We ran r2SCAN on HSE06 geometries on Ca on Al's site next to Zr on Al's site in alpha-Al2O3 (R-3c) (charge +1, spin 1/2, about C1 symmetry, nucleus: O with 4 Al at 1.86 to 1.98 Å, 2.61 Å from the atom with the most spin) and found that its eQV_zz/h at the ¹⁷O nucleus is 1.89 MHz and its atomic spin population (Voronoi partitioning) is 0.035 electrons.
We ran HSE06 at r2SCAN's lattice on a pair made of a substitutional oxygen impurity at the nitrogen site and a substitutional sulfur impurity at the nitrogen site (O_N–S_N) in cubic boron nitride (charge 0, Cs symmetry, atom: the defect's O, with 3 B as neighbours) and found that its Einstein wavenumber ν̃_E in the stiffest direction with the remaining atoms held fixed is 819 cm^-1.
When a C atom (in C5H7CuO2; bonded to O and 2 C; one of 2 alike) of the adsorbed product of the step Cu(acac)2 → Cu(acac)* + acac* on clean Ir(111) surface (surface concentration Γ = 0.98 nm⁻²) is calculated with r2SCAN on r2SCAN+rVV10 geometries (remark: the product may have lower forms), the Bader atomic charge q(C) in the electronic ground state is 0.70 e.
We ran RPBE on rescaled PBEsol geometries on indium as a solute on the (111) face of cobalt (Fm-3m) (substitutional In in the topmost Co layer at the base of a close-packed step (type B, triangular microfacet), In–In spacing 7.3 Å along the step, unreconstructed vicinal (332) with 11.3 Å terraces) and found that its local magnetic moment on In is 0.1 μB.
We ran r2SCAN on an O atom (neighbours Zn at 1.92 Å (which has 3 O), Zn at 2.01 Å (4 O), Zn at 2.05 Å (4 O), Zn at 2.07 Å (6 O); 2.24 Å from the defect) at an O vacancy with one H 3.2 Å away (charge -1; as H on metal; the missing O was bonded to 4 Zn; the metals nearest to the vacant site are Zn at 1.5 Å, Zn at 1.6 Å, Zn at 2.0 Å, Zn at 2.7 Å and Zn at 3.2 Å) in amorphous oxide of In and Zn in the atomic ratio 1:3 (remark: such values missed their lab check; a learned potential made the glass; it may ionize in a larger cell; metals trap two of the electrons, and in HSE06 such forms are almost never as stable as charge +1) and found that its C_Q (e²qQ/h) of ¹⁷O is -2.80 MHz and its asymmetry ηQ of the quadrupole coupling tensor is 0.79.
We ran PW6B95-D3(BJ)//ωB97X-D3(BJ) on the reactant-side complex (gas-phase ligand exchange, TiH3Cl + SiH4 → TiH4 + SiH3Cl) (multiplicity = 1) (remark: not checked against measurements) and found that its enthalpy relative to the separated reactants at 298 K is -38.6 kJ/mol.
We ran HSE06 on r2SCAN geometries on InGaZnO4:Br (R3m, 2.78% substitution on the O site, [Br] = 1.4×10²¹ cm⁻³) (Ga and Zn on distinct layers, neutral supercell dopants, site coordinated by 1 Ga + 3 Zn, host r2SCAN lattice constants, m site symmetry, SOC neglected) (remark: not checked against measurements) and found that its penetration of the Fermi level into the conduction band of the impurity-free host with as many electrons in a uniform positive background is 1.374 eV.
We ran transition-state theory with Eckart tunneling on CCSD(T)//ωB97X-D3(BJ) on the gas-phase formation of Ru(NH2NH)Cl(CO)3 and HCl from RuCl2(CO)3 and N2H4 by protonolysis (remark: the same calculation in ωB97M-V missed its lab check on rates; overstated, as the saddle lies below the reactants; the pair may be trapped as a complex; its basis overbinds saddles with such heavy atoms, so the barrier is probably too low) and found that its decadic logarithm of the reaction rate constant in cm³ per molecule per second at 100 °C in the high-pressure limit is -11.5, its decadic logarithm of the reaction rate constant in cm³ per molecule per second at 200 °C in the high-pressure limit is -12.2, its decadic logarithm of the reaction rate constant in cm³ per molecule per second at 300 °C in the high-pressure limit is -12.6 and its decadic logarithm of the reaction rate constant in cm³ per molecule per second at 400 °C in the high-pressure limit is -12.9.